Calculated properties

compound & space group & method & average volume per atom [A^3/atom] \\
\hline
Pd9CdIn2 & P-3m1 & optPBE-vdW & 16.6 \\